compound	symmetry	case	theory	remark	Griffith work of fracture after relaxation (both fracture surfaces together) [J/m2]
copper	No. 225	(111) cleavage through a layer of substitutional Mn on Cu sites, Mn coverage of the plane 18.09 atoms nm⁻² or 1 per primitive 1×1 cell, no net cell charge, cleavage through a 2.06 Å interlayer gap	r2SCAN+rVV10 on r2SCAN geometries	not checked against measurements	3.99